Simulation summary

When nitrogen substituting for oxygen in amorphous InGaZnO4 with a low density of 5.53 g/cm³ (O site with Ga–O = 1.87 Å and In–O = 2.11, 2.24, 2.42 Å before defect formation) is calculated with HSE06 (remark: a learned potential made the glass; not checked against measurements, and a related check on crystals missed; a single hole may be bound too weakly; one site in one model), the transition level below conduction band (0/-1) is 1.06 eV and the transition level above valence band (0/-1) is 1.35 eV.